Calculations on Fe2TiZrH2 (Amm2, no. 38) with MACE-MPA-0 (machine-learned potential) yield a volume per atom of 10.4 Å3/atom. Calculations on an AuCoMg4Li2(11-20) slab (R-3m, no. 166) (t_film = 9.0 Å) with WC yield an electron work function of 3.43 eV. With HSEsol, we obtain for Cd4Sc4In4O15N (R3m, no. 160) a computed largest eigenvalue gap in the neighborhood of the Fermi level of 2.270 eV, a computed gap between the highest occupied and lowest unoccupied levels of 2.270 eV and a maximum site-projected spin moment of 0.629 Bohr magnetons. Calculations on Sn2Ge3 (C2/m, no. 12) with MACE-MPA-0 (machine-learned potential) yield an E_f of 0.05 eV/atom. With GGA-PBE, we obtain for a neutral v(W) center in a sheet of MoWSe4 (pure-element reservoirs, 36-atom supercell) (remark: doubtful: it includes the strain energy of another functional's geometry) a defect formation enthalpy ΔHf of 5.53 eV. Calculations on the (110) surface of Fe3Sn (Fm-3m) (4.2 Å film) with GGA-PBEsol yield a ⟨dNN⟩ of 2.467 angstrom, a slab thickness between the outermost nuclei of 2.880 angstrom and a smallest interatomic separation of 2.383 angstrom. Calculations on a CuTi(11-20) slab (P-6m2, no. 187) (t_film = 7.9 Å) with GGA-PBEsol yield a ⟨dNN⟩ of 2.448 angstrom, a slab thickness between the outermost nuclei of 6.828 angstrom and a smallest interatomic separation of 2.380 angstrom. With r2SCAN meta-GGA, we obtain for a Sb(Ge) center (site 1 of 2) in 4H-Ge (P63/mmc, no. 194) (1/32 substitution) (remark: doubtful) a substitution energy of 0.78 eV. With GFN1-xTB (tight binding), we obtain for a neutral v(S) center (next to 4 W and 2 Zr) in WZrS2 (Pmm2, no. 25) (calculated in a cell of 32 atoms) (remark: doubtful: it relaxed to a cell whose proportions differ from the given one's by over 8%) a N(E) within ~0.4 eV of EF of 0.992 states/eV per atom. Calculations on a Sc2O3(0001) slab (P-3m1, no. 164) (t_film = 16.7 Å) with GGA-PBEsol yield an electron affinity of 3.25 eV. With r2SCAN meta-GGA, we obtain for a neutral Y(Zr) center in a sheet of ZrYCl2 (calculated in a cell of 36 atoms) (remark: doubtful) an electron work function of 4.95 eV. With GGA-PBEsol, we obtain for a Ga(Ge) center (site 9 of 11) in Ge11Si (P3m1, no. 156) (doped with 9.09% gallium) an a-axis length of 3.993 angstrom, a c-axis length of 19.79 angstrom, a mean dopant–neighbour distance over the 4 closest atoms of 2.476 angstrom and a ΔV_atom/V_atom of 0.298 %.